Computed values

ordered GaP<sub>0.75</sub>As<sub>0.25</sub> (P3m1, #156)
functional: SevenNet-l3i5+D3(BJ) (machine-learned potential)
remark: without LO-TO splitting
top optical phonon: 343 cm⁻¹

PtPd<sub>2</sub> (Cmcm, #63), -4.5% strain applied along the [001] axis
functional: r2SCAN meta-GGA
remark: without LO-TO splitting
top optical phonon: 217 cm⁻¹

HgZn<sub>3</sub>Se<sub>2</sub>Te<sub>2</sub> (Pm, #6)
functional: Stillinger-Weber (force field)
remark: without LO-TO splitting
top optical phonon: 303 cm⁻¹

Ga<sub>3</sub>AlSb<sub>3</sub>As (Pm, #6)
functional: r2SCAN meta-GGA
remark: without LO-TO splitting
top optical phonon: 334 cm⁻¹

SrTiF6 (Fm-3m)
functional: DFT (PBEsol)
remark: without LO-TO splitting
top optical phonon: 633 cm⁻¹

CsLiMgS<sub>2</sub> (C2/m, #12)
functional: DFT (PBEsol)
remark: without LO-TO splitting
top optical phonon: 418 cm⁻¹

SrSiP (P4/nmm, #129)
functional: DFT (PBEsol)
remark: without LO-TO splitting
top optical phonon: 517 cm⁻¹

SrAu<sub>2</sub>Al<sub>3</sub> (P6/mmm, #191)
functional: DFT (PBEsol)
remark: without LO-TO splitting
top optical phonon: 357 cm⁻¹

CeIrSi3 (I4mm), on the lattice of LuIrSi3
functional: SevenNet-0 (machine-learned potential)
remark: without LO-TO splitting
top optical phonon: 389 cm⁻¹

LiCaTeI (R3m, #160)
functional: DFT (PBEsol)
remark: without LO-TO splitting
top optical phonon: 319 cm⁻¹

Pd<sub>3</sub>In (Pm-3m, #221), +2% strain applied along the [001] axis
functional: PET-OMAD-S (machine-learned potential)
remark: without LO-TO splitting
top optical phonon: 201 cm⁻¹

Ga<sub>5</sub>AlPBi<sub>5</sub> (P3m1, #156)
functional: r2SCAN meta-GGA
remark: without LO-TO splitting
top optical phonon: 326 cm⁻¹

VNIBr<sub>3</sub> (P-1, #2)
functional: rVV10
remark: without LO-TO splitting
top optical phonon: 1010 cm⁻¹

Te<sub>2</sub>Se (P6<sub>3</sub>mc, #186), P = 6 GPa
functional: CHGNet 0.3.0+D3(BJ) (machine-learned potential)
remark: without LO-TO splitting
top optical phonon: 160 cm⁻¹

HfNbPtS<sub>6</sub> (P3m1, #156)
functional: rVV10
remark: without LO-TO splitting
top optical phonon: 351 cm⁻¹

BFCl2 (Cmcm), at 6 GPa
functional: HSE06+D3
remark: without LO-TO splitting
top optical phonon: 1275 cm⁻¹